Computed values

Within GGA-PBE, Zn3Sc in #194 is found to have a near-Fermi-level density of states (DOS, window half-width ≈ 0.2 eV) of 0.475 states/eV per atom. Within GGA-PBEsol, full-Heusler GaMnCo2 (ε_[110] = +1.5%, uniaxial) is found to have a near-Fermi-level density of states (DOS, window half-width ≈ 0.2 eV) of 0.552 states/eV per atom, an average Fermi velocity of 1.929 10⁵ m/s, a spin polarization near the Fermi level of 75.04 %, a largest on-site spin moment of 2.580 μB, an E(ε) − E(0) of 1.900 meV atom⁻¹ and a stress along the uniaxial loading direction (positive for tension) of 3.765 GPa. In the lab, unstrained GaMnCo2 (L21, Fm-3m) shows an ordered moment of 3 μB (for Mn). Sc2SeTe2 in #166 was studied in PBE+D3(BJ), where its near-Fermi-level density of states (DOS, window half-width ≈ 0.2 eV) equals 0.116 states/eV per atom. Within GGA-PBEsol, a 2D sheet of Nb2CrS6 (remark: doubtful) is found to have a near-Fermi-level density of states (DOS, window half-width ≈ 0.2 eV) of 0.297 states/eV per atom. RuWN2 in #156 was studied in GGA-PBEsol, where its near-Fermi-level density of states (DOS, window half-width ≈ 0.2 eV) equals 0.563 states/eV per atom, its G_VRH equals 85.42 GPa, its VRH Young's modulus equals 233.6 GPa, its elastic stiffness c11 equals 385.3 GPa, its elastic stiffness c12 equals 169.0 GPa and its elastic stiffness c13 equals 264.4 GPa. GaAuTe2 in #12 was studied in GGA-PBE, where its near-Fermi-level density of states (DOS, window half-width ≈ 0.2 eV) equals 0.537 states/eV per atom and its average Fermi velocity equals 8.120 10⁵ m/s. Within vdW-DF-cx, Ge2SbGaTe5 in #156 ((0001)-plane biaxial strain: -0.5%) is found to have a near-Fermi-level density of states (DOS, window half-width ≈ 0.2 eV) of 0.296 states/eV per atom. Within GGA-PBEsol, SnPd3 in #59 (fixed Ag3Sn cell) is found to have a near-Fermi-level density of states (DOS, window half-width ≈ 0.2 eV) of 0.443 states/eV per atom. Within rev-vdW-DF2, Zr2SSeTe2 in P3m1 is found to have a near-Fermi-level density of states (DOS, window half-width ≈ 0.2 eV) of 0.221 states/eV per atom. CoAuAs in #189 (at p = 7.5 GPa) was studied in r²SCAN, where its near-Fermi-level density of states (DOS, window half-width ≈ 0.2 eV) equals 0.561 states/eV per atom, its spin polarization near the Fermi level equals -27.50 % and its largest on-site spin moment equals 1.598 μB. Within GGA-PBE, HoB2 in #191 ((0001)-plane biaxial strain: +2%) (remark: doubtful) is found to have a near-Fermi-level density of states (DOS, window half-width ≈ 0.2 eV) of 0.650 states/eV per atom and a spin polarization near the Fermi level of -48.63 %. WMo2CrN4 in P3m1 (-4.5% uniaxial strain along [0001], other dimensions held) was studied in GGA-PBEsol, where its near-Fermi-level density of states (DOS, window half-width ≈ 0.2 eV) equals 0.485 states/eV per atom, its E(ε) − E(0) equals 55.01 meV atom⁻¹ and its stress along the uniaxial loading direction (positive for tension) equals -43.05 GPa. Within GGA-PBE, NiPd2IrGe2 in #115 (ε = +1.6% along [001], all other strain components zero) is found to have a near-Fermi-level density of states (DOS, window half-width ≈ 0.2 eV) of 0.385 states/eV per atom, an E(ε) − E(0) of 3.123 meV atom⁻¹ and a stress along the uniaxial loading direction (positive for tension) of 4.319 GPa. Within GGA-PBEsol, RhCo4Ni in P3m1 is found to have a near-Fermi-level density of states (DOS, window half-width ≈ 0.2 eV) of 1.265 states/eV per atom, a spin polarization near the Fermi level of -45.89 % and a largest on-site spin moment of 1.711 μB. SnAgAl3 in #8 (at p = 5 GPa) was studied in GGA-PBEsol, where its near-Fermi-level density of states (DOS, window half-width ≈ 0.2 eV) equals 0.379 states/eV per atom. Within GGA-PBE, NiCoP2 in #123 is found to have a near-Fermi-level density of states (DOS, window half-width ≈ 0.2 eV) of 0.629 states/eV per atom and an average Fermi velocity of 3.943 10⁵ m/s. Within GGA-PBEsol, rock-salt CdTe in Fm-3m is found to have a near-Fermi-level density of states (DOS, window half-width ≈ 0.2 eV) of 0.444 states/eV per atom and an average Fermi velocity of 5.956 10⁵ m/s. Within SCAN, Fe2BiTiO6 in #146 (at p = 6 GPa) is found to have a near-Fermi-level density of states (DOS, window half-width ≈ 0.2 eV) of 0.742 states/eV per atom, a spin polarization near the Fermi level of -25.39 % and a largest on-site spin moment of 3.842 μB. Within r²SCAN, NbZr2Ta3N3 in #8 ((001)-plane biaxial strain: +1.5%) is found to have a near-Fermi-level density of states (DOS, window half-width ≈ 0.2 eV) of 0.321 states/eV per atom, an E(ε) − E(0) of 8.684 meV atom⁻¹ and an avg. in-plane stress (+ = tension) of 6.489 GPa. LiSn3O4 in Cmmm (at 20 GPa) was studied in AM05, where its near-Fermi-level density of states (DOS, window half-width ≈ 0.2 eV) equals 0.256 states/eV per atom. Within GGA-PBE, AlMn6BSb in #174 (ferromagnetic) is found to have a near-Fermi-level density of states (DOS, window half-width ≈ 0.2 eV) of 0.986 states/eV per atom, a spin polarization near the Fermi level of 32.68 % and a largest on-site spin moment of 2.518 μB. Zr2HfCN2 in I4/mmm was studied in GGA-PBE, where its near-Fermi-level density of states (DOS, window half-width ≈ 0.2 eV) equals 0.269 states/eV per atom. Within vdW-DF-cx, TiCsCl3 in #194 (under biaxial strain of -1.5% in the (0001) plane, other dimensions fixed) is found to have a near-Fermi-level density of states (DOS, window half-width ≈ 0.2 eV) of 0.537 states/eV per atom and a spin polarization near the Fermi level of 87.95 %. Within GFN1-xTB (tight binding), Mo2S3 in #11 ((100)-plane biaxial strain: +2.4%) (remark: doubtful: it relaxed to a cell whose proportions differ from the given one's by over 8%) is found to have a near-Fermi-level density of states (DOS, window half-width ≈ 0.2 eV) of 0.215 states/eV per atom, an E(ε) − E(0) of 6.655 meV atom⁻¹ and an avg. in-plane stress (+ = tension) of 2.215 GPa.